DFT results

Crystal, Space group, System, Theory, Remark, Result
CoCu, R-3m, "(0001) surface, 16.4 Å film", HSE06 hybrid DFT, -, maximum atom-resolved spin moment 2.033 μB
NiHfAs₂(100) surface, #129, film 3.8 angstroms in thickness, r2SCAN+rVV10, -, work function 5.36 eV
KCrS₂O₈, #147, "N dopant on an O site (4-fold site), 1 of 24 replaced", r2SCAN meta-GGA, doubtful, computed largest eigenvalue gap in the neighborhood of the Fermi level 2.403 eV
ScHfAg(100) surface, #62, film 9.5 angstroms in thickness, WC, -, computed bandgap energy 0.00 eV
La₃Cu₂Zn₇, #12, -, HSE12s, -, computed bandgap energy 0.00 eV
Ti₂RhC(112̄0) surface, #166, film 5.9 angstroms in thickness, r2SCAN meta-GGA, -, surface energy γ 2.42 J/m²
MgLaNi2Si2, P-3m1, "(11-20) surface, 8.2 Å film", MS-B86bl, doubtful: it includes the strain energy of another functional's geometry, surface energy γ 1.32 J/m²
LuZn₂(110) surface, #74, film 5.5 angstroms in thickness, DFT (PBEsol), -, DOS within ~0.2 eV of E_F 0.780 states/eV per atom
PtSTe, #6, "P dopant on a Te site (site 1 of 4), 1 of 8 replaced", HSE06+D3(BJ), -, energy of substitution -0.01 eV
Pb₆S₅Te(100) surface, #12, film 10.4 angstroms in thickness, sX-LDA, -, computed bandgap energy 0.99 eV
MnPt₂Zn₈(010) surface, #71, film 10.5 angstroms in thickness, HSE06 hybrid DFT, not the ground state, work function 4.30 eV
TiRu₅Si₄(101) surface, #123, film 8.6 angstroms in thickness, DFT (PBEsol), -, DOS within ~0.2 eV of E_F 0.509 states/eV per atom